Calculated properties

When a surface Ru atom (bonded to H and 9 Ru; level with the adsorbate-free surface's top heavy atom; one of 7 alike) beside the adsorbed product of the step SiH2* → SiH* + H* (earlier: SiH4 dissociates at its bond to H, then the fragment gives H to the face) on bare Ru(0001) slab (coverage 0.99 per nm²) is calculated with r2SCAN on r2SCAN+rVV10 geometries (remark: one H had left the Si atom beforehand, which the equation doesn't show; the product may have lower forms), the Bader charge of Ru (ground state) is 0.03 e and the Bader charge of Ru (with the core hole, counting its charge) is -0.26 e.
When a surface Ru atom (bonded to 6 Al and 4 Ru, and to C of the adsorbate; 0.1 Å above the adsorbate-free surface's top heavy atom) beside intact adsorbed Mo(CO)6 on clean RuAl(110) surface (coverage 1.00 per nm²) is calculated with r2SCAN on r2SCAN+rVV10 geometries (remark: at best metastable, as a reacted form is lower), the Bader charge of Ru (ground state) is -1.35 e and the Bader charge of Ru (with the core hole, counting its charge) is -1.29 e.